Simulation summary

We ran DFT-r2SCAN on Mn3FeOs4(100) surface (space group Amm2, orthorhombic) (slab: large) and found that its ΔE_N* (r2SCAN) is -1.46 eV, its ΔE_O* (r2SCAN) is -0.99 eV and its r2SCAN-calculated ΔΔE_ads(N − O) is -0.46 eV.

We ran DFT-r2SCAN on OsIr (space group R-3m, rhombohedral) (slab: large) (remark: −0.90 eV on another face) and found that its ΔE_N* (r2SCAN) is -1.29 eV.

We ran DFT-r2SCAN on Mn8Si2B3(001) surface (space group Pmmn, orthorhombic) and found that its ΔE_N* (r2SCAN) is -1.15 eV.

When the (10-10) surface of Sc2CSe (space group P63/mmc) is calculated with DFT-r2SCAN, the ΔE_N* (r2SCAN) is -0.78 eV.

When MnFe2Al2(100) surface (space group Cmmm, orthorhombic) (slab: large) is calculated with DFT-r2SCAN, the ΔE_N* (r2SCAN) is -1.54 eV, the ΔE_O* (r2SCAN) is -1.23 eV and the r2SCAN-calculated ΔΔE_ads(N − O) is -0.31 eV.

We ran DFT-r2SCAN on Eu4MgC3P2(010) surface (space group Pnma, orthorhombic) and found that its ΔE_N* (r2SCAN) is 0.18 eV.

We ran DFT-r2SCAN on the (100) surface of Tc3Ge (space group P42/mnm) (slab: large) and found that its ΔE_N* (r2SCAN) is -1.72 eV, its ΔE_O* (r2SCAN) is -1.28 eV and its r2SCAN-calculated ΔΔE_ads(N − O) is -0.44 eV.

We ran DFT-r2SCAN on LaNi2Zn3(10-10) surface (space group P6/mmm, hexagonal) and found that its ΔE_N* (r2SCAN) is -1.49 eV.